Calculated properties

Crystal & Space group & Case & Method & Volume per atom [Å³ per atom] \\
\hline
HfNb2 & Cmcm & - & DFT-PBEsol & 19 \\
NiPtZn$_6$ & P4/mmm & 1/1 superlattice & DFT-r2SCAN & 13 \\